Sc2GaSb (Cmcm), [001] axis strained uniaxially by -3.6% by HSE06 hybrid DFT → electronic DOS in a window of about ±0.2 eV centered on the Fermi energy 0.374 states/eV per atom
hcp aluminum (P63/mmc), [0001] axis strained uniaxially by -1.6% by r²SCAN+D3(BJ) → electronic DOS in a window of about ±0.2 eV centered on the Fermi energy 0.384 states/eV per atom, Fermi-surface average of v_F 14.85 10⁵ m/s
fluorite-type PtSn2 (Fm-3m), +4.5% shear strain between [110] and [001] by BEEF-vdW → electronic DOS in a window of about ±0.2 eV centered on the Fermi energy 0.389 states/eV per atom, Fermi-surface average of v_F 8.644 10⁵ m/s, E(ε) − E(0) 3.874 meV atom⁻¹, shearing stress (τ) 1.051 GPa
CeAsSb (P4/nmm) by HSE06 hybrid DFT (remark: doubtful) → electronic DOS in a window of about ±0.2 eV centered on the Fermi energy 0.270 states/eV per atom
ScZr2Rh4Zn (R-3m), +1.5% (11-20) biaxial strain by DFT (PBEsol) → electronic DOS in a window of about ±0.2 eV centered on the Fermi energy 0.611 states/eV per atom, E(ε) − E(0) 4.057 meV atom⁻¹, average in-plane stress (σ_xx + σ_yy)/2 (tensile > 0) 2.753 GPa
Ca2RuIrO6 (C2/m) by WC → electronic DOS in a window of about ±0.2 eV centered on the Fermi energy 0.637 states/eV per atom, spin polarization P close to the Fermi level -6.99 %, maximum local spin moment 1.021 μB
TaIr3Al2 (P4/mmm) by AM05 → electronic DOS in a window of about ±0.2 eV centered on the Fermi energy 0.271 states/eV per atom
NbMoSe4 (Pm) by PBEsol+SOC → electronic DOS in a window of about ±0.2 eV centered on the Fermi energy 0.573 states/eV per atom
ZrMoCN (R3m), at 12 GPa by r2SCAN meta-GGA → electronic DOS in a window of about ±0.2 eV centered on the Fermi energy 0.343 states/eV per atom, Fermi-surface average of v_F 5.334 10⁵ m/s
WRu3CoSi5 (P4mm) by HSE06 hybrid DFT → electronic DOS in a window of about ±0.2 eV centered on the Fermi energy 0.379 states/eV per atom
gallium antimonide (Fm-3m) by WC → electronic DOS in a window of about ±0.2 eV centered on the Fermi energy 0.546 states/eV per atom, Fermi-surface average of v_F 11.69 10⁵ m/s
BaInSn4 (Immm) by WC → electronic DOS in a window of about ±0.2 eV centered on the Fermi energy 0.388 states/eV per atom
Au2In3Bi2 (Fmm2) by DFT (PBEsol) → electronic DOS in a window of about ±0.2 eV centered on the Fermi energy 0.442 states/eV per atom
MgYAg2 (P4/mmm) by DFT (PBEsol) → electronic DOS in a window of about ±0.2 eV centered on the Fermi energy 0.600 states/eV per atom, Fermi-surface average of v_F 5.532 10⁵ m/s, G_H 24.80 GPa, aggregate Young's modulus Y (VRH) 66.51 GPa, C11 80.93 GPa, C12 59.18 GPa
ZrCu3S4 (P-43m), -0.5% (001) biaxial strain by rev-vdW-DF2 → electronic DOS in a window of about ±0.2 eV centered on the Fermi energy 1.027 states/eV per atom
MnB4 (Pnnm), +1.5% uniaxial strain along [001] by r2SCAN meta-GGA → electronic DOS in a window of about ±0.2 eV centered on the Fermi energy 0.102 states/eV per atom, spin polarization P close to the Fermi level -12.94 %, maximum local spin moment 0.752 μB
Fe3Co4 (R3) by r2SCAN meta-GGA → electronic DOS in a window of about ±0.2 eV centered on the Fermi energy 0.765 states/eV per atom, spin polarization P close to the Fermi level -65.95 %, maximum local spin moment 2.895 μB
Y3RuSn3Ge2 (P-62m) by optB88-vdW → electronic DOS in a window of about ±0.2 eV centered on the Fermi energy 0.552 states/eV per atom
Zr3ZnP (Cmcm), constrained to the Zr3SiP lattice by optB86b-vdW → electronic DOS in a window of about ±0.2 eV centered on the Fermi energy 0.937 states/eV per atom
LaZn4Ga2 (Cmmm), at 5 GPa by r2SCAN meta-GGA → electronic DOS in a window of about ±0.2 eV centered on the Fermi energy 0.285 states/eV per atom, G_H 50.40 GPa, aggregate Young's modulus Y (VRH) 130.1 GPa, ν_VRH 0.291, longitudinal sound velocity v_l (polycrystalline) 4.763 km/s, shear sound speed (polycrystalline) 2.588 km/s
Si5C2Ge3 (R3m) by AM05 → electronic DOS in a window of about ±0.2 eV centered on the Fermi energy 0.128 states/eV per atom
La2Cd2Ge (Cmcm), +1.5% uniaxial strain along [100], other dimensions held by DFT (PBEsol) → electronic DOS in a window of about ±0.2 eV centered on the Fermi energy 0.924 states/eV per atom, E(ε) − E(0) 1.637 meV atom⁻¹, longitudinal stress in uniaxial tension (+) or compression (−) 1.361 GPa
Sn5Pb3Si2 (Imm2) by MVS → electronic DOS in a window of about ±0.2 eV centered on the Fermi energy 0.031 states/eV per atom
Zr3Se2 (I4/mmm), at 3 GPa by DFT-LDA → electronic DOS in a window of about ±0.2 eV centered on the Fermi energy 0.484 states/eV per atom
Ba2HfZrSb4 (P2/m) by DFT (PBEsol) → electronic DOS in a window of about ±0.2 eV centered on the Fermi energy 0.228 states/eV per atom
Mg2LaSmCu4 (P-6m2), -1% uniaxial strain along [0001] by optB88-vdW+U → electronic DOS in a window of about ±0.2 eV centered on the Fermi energy 1.345 states/eV per atom, spin polarization P close to the Fermi level 56.45 %, maximum local spin moment 5.427 μB
HoFe3Au2 (P6/mmm), constrained to the HoFe3Cu2 lattice by HSE06 hybrid DFT (remark: doubtful: the run may have ended in a false, metastable or unconverged electronic or spin state) → electronic DOS in a window of about ±0.2 eV centered on the Fermi energy 1.070 states/eV per atom, spin polarization P close to the Fermi level -72.42 %, maximum local spin moment 3.431 μB
CrIr2 (C2/m) by DFT-LDA → electronic DOS in a window of about ±0.2 eV centered on the Fermi energy 0.933 states/eV per atom
L10 VRh, strained +1.12% in shear between [110] and [001] by HSE06 hybrid DFT → electronic DOS in a window of about ±0.2 eV centered on the Fermi energy 0.774 states/eV per atom, Fermi-surface average of v_F 5.991 10⁵ m/s, E(ε) − E(0) 0.732 meV atom⁻¹, shearing stress (τ) 1.463 GPa
BaPt2P (I41/amd), +3% (110) biaxial strain by HSE06 hybrid DFT → electronic DOS in a window of about ±0.2 eV centered on the Fermi energy 0.209 states/eV per atom, E(ε) − E(0) 15.44 meV atom⁻¹, average in-plane stress (σ_xx + σ_yy)/2 (tensile > 0) 3.212 GPa
CaPdInGe (R3m) by vdW-DF2 → electronic DOS in a window of about ±0.2 eV centered on the Fermi energy 0.486 states/eV per atom, Fermi-surface average of v_F 5.729 10⁵ m/s
NbNi4 (I4/m) by LDA+SOC → electronic DOS in a window of about ±0.2 eV centered on the Fermi energy 1.162 states/eV per atom